Computed values

Al4 Au1 [Ccce] was studied in RPBE, where its electronic density of states near the Fermi level (within about 0.2 eV) equals 0.331 states/eV per atom.
Within DFT (LDA), Pt5 Si1 Sn1 [P4/mmm] is found to have an electronic density of states near the Fermi level (within about 0.2 eV) of 0.150 states/eV per atom.
Within DFT-r2SCAN, ordered PbGe0.25Sn0.75 [P2] (+2% strain along the [001] axis, no transverse cell relaxation) is found to have an electronic density of states near the Fermi level (within about 0.2 eV) of 0.162 states/eV per atom, a strain energy per atom of 2.092 meV per atom and an applied uniaxial stress (σ > 0 for tension) of 1.023 GPa.
Within DFT-PBE, gamma-MoNi3 is found to have an electronic density of states near the Fermi level (within about 0.2 eV) of 0.786 states/eV per atom.